First-principles data

We ran PBEsol on RuRh₃Sn₈ [P422, No. 89] and found that its E_form is -0.4 eV per atom.
When TiVAl6 [P4/mmm] is calculated with r2SCAN-L, the E_form is -0.4 eV per atom.
When Na₂InPb [F-43m, No. 216] is calculated with PBEsol, the E_form is -0.1 eV per atom.
We ran PBEsol on Ti₆PdCd [Pm-3, No. 200] and found that its E_form is -0.2 eV per atom.
We ran OFR2 on IrNiSi₄ [R-3m, No. 166] and found that its E_form is -0.4 eV per atom.
When NiCu₄Sn [F-43m, No. 216] is calculated with MS1, the E_form is 0.1 eV per atom.
We ran LDA on Y₂RhSi [Amm2, No. 38] and found that its E_form is -0.9 eV per atom.
When TaWRu4Pt2 [I4/mmm] is calculated with optPBE-vdW, the E_form is -0.3 eV per atom.
When ordered Hf₂In₀.₅Al₀.₅ [P-6m2, No. 187] is calculated with LAK, the E_form is -0.2 eV per atom.
When Mg₂In₂O₅ [R3m, No. 160] is calculated with LDA, the E_form is -2.2 eV per atom.
We ran AM05 on Ga2SnTe4 [C2/m] (remark: doubtful: it includes the strain energy of another functional's geometry) and found that its E_form is -0.2 eV per atom.
We ran r2SCAN on InPO₄ [Cmmm, No. 65] and found that its E_form is -1.7 eV per atom.
When In₄AlP₄Sb [Imm2, No. 44] is calculated with HSE06, the E_form is -0.3 eV per atom.
When Cu₃Ti [Fm-3m, No. 225] is calculated with PBEsol, the E_form is -0.1 eV per atom.
When TaAlRu3 [Cmcm] is calculated with PBEsol, the E_form is -0.4 eV per atom.
When ZnCd₃S₂Te₂ [Cm, No. 8] is calculated with optB88-vdW (remark: doubtful: it includes the strain energy of another functional's geometry), the E_form is -0.6 eV per atom.